DFT results

r2SCAN+rVV10 predicts that Cd$_2$PtO$_4$ (space group Pbam) (remark: doubtful: it includes the strain energy of another functional's geometry) has a formation energy of -1.11 eV per atom.
AM05 gives TiMnRu$_2$ (space group P4/mmm) (remark: doubtful: it includes the strain energy of another functional's geometry) a formation energy of -0.32 eV per atom.
r²SCAN gives ScRh$_2$Ag (space group P4/mmm) a formation energy of -0.46 eV per atom.
r2SCAN+SOC predicts that Cu$_2$ZnSiS$_2$Te$_2$ (space group C2) has a formation energy of -0.41 eV per atom.